Computed values

We ran PBE on B1 ScN(0 0 1) (11.3-Å-thick slab) and found that its electron affinity is 3.5 eV.
We ran r2SCAN on zinc-blende CdO(1 1 0) (9.0-Å-thick slab) and found that its electron affinity is 5.1 eV.
As measured, bulk LiBiO3 (Pccn) has an optical gap of 1.8 eV (diffuse reflectance). We ran HSE06@PBE on LiBiO3(11-20) (R-3c, no. 167) (10.9-Å-thick slab) and found that its calculated smallest direct gap is 1.088 eV.
When SrCd2P2 (C2/m) is calculated with PBEsol, the volume is 23 Å³ per atom.
We ran SevenNet-0 (machine-learned potential) on a V_Ga^{×} center in ordered Ga0.5Al1.5O3 (R3, no. 146) (40 atoms per supercell, pure elements as reference) and found that its formation energy is 8.1 eV.
When Li substituting for C in a sheet of C (2.08% Li) is calculated with r2SCAN (remark: doubtful: the moment doesn't fit the electron count, so bands are partly filled on this k-mesh), the net spin moment of the cell is 2 μB and the largest spin moment on one atom is 0.238 μB.
We ran LDA on the (11-20) surface of A-type Y2O3 (P-3m1) (7.3 Å film) and found that its ionization energy is 4.7 eV.
We ran LDA on a thin film exposing the (110) face of FeRh (about 10 Å thick, with zirconium in place of the outermost iron) and found that its magnetic moment is 1.1 μB per atom.
We ran WC on scheelite-type PbWO4(0 0 1) (I4_1/a, no. 88) (8.9-Å-thick slab) and found that its ionization energy is 6.9 eV.
We ran HSE06 on BiSb5Te9 (P1) and found that its calculated widest gap near the Fermi level is 0.550 eV and its calculated gap between filled and empty levels is 0.550 eV.
We ran HSE06 on ReSTe (F-43m, no. 216) and found that its calculated band gap is 0.6 eV.
We ran PBEsol+D3 on a sheet of InGaSe2 (P3m1) (2 layers) and found that its calculated band gap is 1.0 eV.
In experiments on LaOF (phase not stated), the density is 6.02 g/cm³. We ran PBE on cubic LaOF (F-43m, no. 216) and found that its lattice constant a is 5.764 Å, its density is 6.031 g/cm³, its mean distance to the nearest neighbour is 2.496 Å and its shortest distance between two atoms is 2.496 Å.
When ordered NiS0.5Se0.5 (P-6m2, no. 187) is calculated with PBEsol, the lattice constant a is 3.524 Å, the lattice constant c is 5.118 Å, the density is 6.890 g/cm³, the mean distance to the nearest neighbour is 2.391 Å and the shortest distance between two atoms is 2.377 Å.
We ran r2SCAN on the (001) surface of RuO2 (P42/mnm) (4.6 Å film) and found that its density of states within about 0.2 eV of the Fermi level is 0.537 states/eV per atom.
Experimentally, Na3Sb (P63/mmc) has an ionisation energy of 3.1 eV (film, photoelectric threshold energy, photoemission threshold). We ran r2SCAN on hexagonal Na3Sb(0001) (19.1-Å-thick slab) and found that its ionization energy is 2.9 eV.